DFT results

According to r2SCAN, rhombohedral tricalcium silicate has an electron DOS mass mde of 0.49 m0, a conduction band effective density of states Nc at 300 K of 8.6e+18 cm^-3, an E_CB2 − E_CB1 of 1.26 eV, an effective mass (holes) of 4.3 m0, a hole DOS effective mass of 6.4 m0 and an effective density of states at the valence band edge at 300 K of 4.1e+20 cm^-3.
At the r²SCAN+rVV10 level, NpBr2F in R3m shows an electron DOS mass mde of 27 m0, a conduction band effective density of states Nc at 300 K of 3.6e+21 cm^-3, a gap to the next-higher conduction band in the same spin channel of 0.03 eV, an energy distance to the bottom of the conduction band of opposite spin of 0.74 eV, an effective mass (holes) of 26 m0 and a hole DOS effective mass of 10 m0.
At the r²SCAN+U level, scandium indium tungsten oxide (ScInW2O8) in P-3m1 shows an electron DOS mass mde of 2.9 m0, a conduction band effective density of states Nc at 300 K of 1.2e+20 cm^-3, an E_CB2 − E_CB1 of 0.00 eV, an effective mass (holes) of 5.1 m0, a hole DOS effective mass of 12 m0 and an effective density of states at the valence band edge at 300 K of 1.1e+21 cm^-3.
According to r2SCAN, strontium uranium nitride (Sr3U4N9) in R3 has an electron DOS mass mde of 15 m0, a conduction band effective density of states Nc at 300 K of 1.4e+21 cm^-3, a gap to the next-higher conduction band in the same spin channel of 0.10 eV, an energy distance to the bottom of the conduction band of opposite spin of 0.00 eV, an effective mass (holes) of 8.0 m0 and a hole DOS effective mass of 11 m0.
At the r²SCAN+U level, BaMoAs2O8 in P-3 shows an electron DOS mass mde of 14 m0, a conduction band effective density of states Nc at 300 K of 1.4e+21 cm^-3, a gap to the next-higher conduction band in the same spin channel of 1.10 eV, an effective mass (holes) of 9.1 m0, a hole DOS effective mass of 13 m0 and an effective density of states at the valence band edge at 300 K of 1.2e+21 cm^-3.
At the r2SCAN level, magnesium sulfide in R3m shows an electron DOS mass mde of 0.28 m0, a conduction band effective density of states Nc at 300 K of 3.7e+18 cm^-3, an E_CB2 − E_CB1 of 1.37 eV, an effective mass (holes) of 1.6 m0, a hole DOS effective mass of 2.3 m0 and an effective density of states at the valence band edge at 300 K of 8.6e+19 cm^-3.
At the r²SCAN+rVV10 level, C38H30S2 in P-1 shows an electron DOS mass mde of 10 m0, a conduction band effective density of states Nc at 300 K of 8.1e+20 cm^-3, an E_CB2 − E_CB1 of 2.02 eV, an effective mass (holes) of 1.7 m0, a hole DOS effective mass of 3.4 m0 and an effective density of states at the valence band edge at 300 K of 1.5e+20 cm^-3.
According to r²SCAN+rVV10, sodium thallium tin chloride (Na2TlSn2Cl7) in Imm2 has an electron DOS mass mde of 1.2 m0, a conduction band effective density of states Nc at 300 K of 3.3e+19 cm^-3, an E_CB2 − E_CB1 of 0.14 eV, an effective mass (holes) of 0.42 m0, a hole DOS effective mass of 1.0 m0 and an effective density of states at the valence band edge at 300 K of 2.6e+19 cm^-3.
At the r2SCAN level, NpKGeO5 in C2/c shows an electron DOS mass mde of 11 m0, a conduction band effective density of states Nc at 300 K of 9e+20 cm^-3, a gap to the next-higher conduction band in the same spin channel of 0.00 eV, an effective mass (holes) of 24 m0, a hole DOS effective mass of 15 m0 and an effective density of states at the valence band edge at 300 K of 1.4e+21 cm^-3.
At the r2SCAN level, K8Cr4UO24N2 in P-1 shows an electron DOS mass mde of 24 m0, a conduction band effective density of states Nc at 300 K of 3e+21 cm^-3, an E_CB2 − E_CB1 of 0.10 eV, a hole DOS effective mass of 26 m0, an effective density of states at the valence band edge at 300 K of 3.3e+21 cm^-3 and a valence-band separation Ev1 − Ev2 of 0.00 eV.
According to r2SCAN, α-cadmium chromate has an electron DOS mass mde of 3.8 m0, a conduction band effective density of states Nc at 300 K of 1.8e+20 cm^-3, an E_CB2 − E_CB1 of 0.07 eV, an effective mass (holes) of 1.6 m0, a hole DOS effective mass of 1.5 m0 and an effective density of states at the valence band edge at 300 K of 4.7e+19 cm^-3.
At the r²SCAN+rVV10 level, rubidium protactinium sulfide (Rb2PaS3) in C2/m shows an electron DOS mass mde of 7.9 m0, a conduction band effective density of states Nc at 300 K of 5.6e+20 cm^-3, a gap to the next-higher conduction band in the same spin channel of 0.04 eV, a hole DOS effective mass of 31 m0, an effective density of states at the valence band edge at 300 K of 4.3e+21 cm^-3 and a spacing between the uppermost valence band and the next one of like spin of 2.14 eV.
According to r²SCAN+rVV10, C12H8Cl2N4Ni in Fdd2 has an electron DOS mass mde of 5.1 m0, a conduction band effective density of states Nc at 300 K of 2.8e+20 cm^-3, a gap to the next-higher conduction band in the same spin channel of 0.01 eV, an energy distance to the bottom of the conduction band of opposite spin of 0.01 eV, an effective mass (holes) of 19 m0 and a hole DOS effective mass of 9.5 m0.
At the r2SCAN level, silver vanadium phosphorus oxide in C2/m shows an electron DOS mass mde of 13 m0, a conduction band effective density of states Nc at 300 K of 1.1e+21 cm^-3, an E_CB2 − E_CB1 of 0.07 eV, an effective mass (holes) of 6.4 m0, a hole DOS effective mass of 6.2 m0 and an effective density of states at the valence band edge at 300 K of 3.9e+20 cm^-3.
According to r²SCAN+U, mullite-type Ga2Fe2Bi2O9 has an electron DOS mass mde of 7.1 m0, a conduction band effective density of states Nc at 300 K of 4.7e+20 cm^-3, a gap to the next-higher conduction band in the same spin channel of 0.16 eV, an effective mass (holes) of 2.0 m0, a hole DOS effective mass of 7.2 m0 and an effective density of states at the valence band edge at 300 K of 4.8e+20 cm^-3.
At the r²SCAN+U level, bismuth molybdenum fluoride (BiMo2F11) in Ibam shows an electron DOS mass mde of 6.6 m0, a conduction band effective density of states Nc at 300 K of 4.2e+20 cm^-3, a gap to the next-higher conduction band in the same spin channel of 0.00 eV, an effective mass (holes) of 7.4 m0, a hole DOS effective mass of 7.0 m0 and an effective density of states at the valence band edge at 300 K of 4.6e+20 cm^-3.